First-principles data

- Sb substituting for one Cu atom at a depth of 3.7 Å in Cu(110): rev-vdW-DF2 (remark: this method missed its lab check on pure metals) substitutional incorporation energy (Sb source: gaseous SbH₃ minus 3/2 H₂, Cu sink: crystalline Cu) -0.75 eV
- single Ta-for-Al substitution 4.3 Å under the mixed Al–Rh termination of RhAl(110): rev-vdW-DF2 (remark: this method missed its lab check on pure metals) formation energy of substitutional Ta on the Al site (referenced to the elemental solids) 1.50 eV
- C in place of one Al atom 2.1 Å below the Al/Ni-terminated NiAl(110) surface, C relaxes off the site: r²SCAN+rVV10 on rescaled rev-vdW-DF2 geometries (remark: the same calculation in rev-vdW-DF2 missed its lab check on pure metals; metastable, as a structure with a displaced host atom lies lower) substitutional defect formation energy (μ_C from gaseous CH₄ minus 2 H₂, μ_Al from bulk solid Al) 5.04 eV
- Ta substituting for one Al atom in the top layer of Al/Co-terminated CoAl(110): RPBE on rescaled rev-vdW-DF2 geometries (remark: the same calculation in rev-vdW-DF2 missed its lab check on pure metals) formation energy of substitutional Ta on the Al site (referenced to the elemental solids) 0.56 eV, E_seg (vs. equivalent site 4.1 Å deep, negative when this site is preferred) -0.07 eV